DFT results

- an O vacancy near the interface of amorphous SiO2 on β-Ga2O3(-201), 6.1 Å into the β-Ga2O3 from interface 1, at a site bonded to 4 Ga: TASK (remark: one site in one model; shallow levels aren't counted) stable charge with the Fermi level at the VBM of β-Ga2O3 2 e, stable charge with the Fermi level at the CBM of β-Ga2O3 0.00 e